Calculated properties

When a (010) slab of CrCo5 (Cm) (3.7 Å film) is calculated with vdW-DF2 (remark: doubtful: it includes the strain energy of another functional's geometry), the surface formation energy is 2.09 J m-2.